First-principles data

At the one-shot HSE06 on r2SCAN+rVV10 orbitals and geometries level, a substrate-free Hf₀.₅Zr₀.₅O₂ film with a thickness of 8 cation layers, cut parallel to the (011) plane of the polar Pca21 crystal (polar axis c, Hf and Zr in alternate planes, with 2 H2O taken up on each face per 37 Å² cell) (remark: not checked against measurements) shows an energy of the uncleaved crystal above the bulk monoclinic phase (space group P21/c) of 66.1 meV per cation.

At the r2SCAN+rVV10 level, an unsupported 6-cation-layer ZrO₂ (001) slab cleaved from the tetragonal P42/nmc phase (indexed on a 3.6 × 3.6 × 5.2 Å cell, with 1 HCl taken up on each face per 26 Å² cell) (remark: not checked against measurements) shows an energy of the uncleaved crystal above the bulk monoclinic phase (space group P21/c) of 60.9 meV per cation.

According to one-shot HSE06 on r2SCAN+rVV10 orbitals and geometries, a substrate-free HfO₂ film with a thickness of 12 cation layers, cut parallel to the (101) plane of the polar Pca21 crystal (polar axis c, bare) (remark: not checked against measurements) has an energy of the uncleaved crystal above the bulk monoclinic phase (space group P21/c) of 71.9 meV per cation.